[r2SCAN] HfPt5Al [P4/mmm]: V/N = 16.2 Å^3/atom
[vdW-DF-cx] As3Se2 [R-3m]: V/N = 21.5 Å^3/atom
[r2SCAN] Zr14N19 [C2/m]: V/N = 13.4 Å^3/atom
[HSE06] Ba3Y4O9 [R3]: V/N = 16.9 Å^3/atom
[r2SCAN] Zr3BeSi3 [Cmcm]: V/N = 16.4 Å^3/atom
[r2SCAN] ScHf6TiN10 [C2/m]: V/N = 11.6 Å^3/atom
[r²SCAN+D4] AuTiTe4 [P21/m]: V/N = 27.2 Å^3/atom
[r2SCAN] Ca3AuSi4 [P-6]: V/N = 22.6 Å^3/atom
[PBEsol] LaNiIn [Pnma]: V/N = 21.4 Å^3/atom
[r²SCAN+rVV10] BiVMoO7 [P21]: V/N = 12.3 Å^3/atom
[r2SCAN] TaCoB [Pnma]: V/N = 10.8 Å^3/atom
[r2SCAN] LiMg3Pd8Sn4 [Pm-3m]: V/N = 16.4 Å^3/atom
[PBEsol] pyrochlore La2Hf2O7 [Fd-3m]: V/N = 14.0 Å^3/atom
[r²SCAN+rVV10] Sb2O3(SO4)2 [R32]: V/N = 12.2 Å^3/atom
[r2SCAN] Li3Cu(SO4)2·2H2O [P1]: V/N = 10.4 Å^3/atom
[r²SCAN+rVV10] CdAl2SnAs4 [I-42m]: V/N = 25.1 Å^3/atom
[r²SCAN+U] Y7GeW8O32 [P1]: V/N = 12.6 Å^3/atom
[PBEsol] CaCdNb2O7 [Ima2]: V/N = 12.8 Å^3/atom
[r²SCAN+U+rVV10] CuCrO4 [P21/m]: V/N = 11.7 Å^3/atom
[r2SCAN] AcInGe [Cmcm]: V/N = 30.3 Å^3/atom
[r2SCAN] Sr4Sb2O [I4mm]: V/N = 30.7 Å^3/atom
[r2SCAN] TiWC2 [R-3m]: V/N = 10.2 Å^3/atom
[r²SCAN+rVV10] Zr5ZnSb2 [Pnma]: V/N = 21.5 Å^3/atom
[r2SCAN] Ni3InSbS2 [R-3m]: V/N = 16.2 Å^3/atom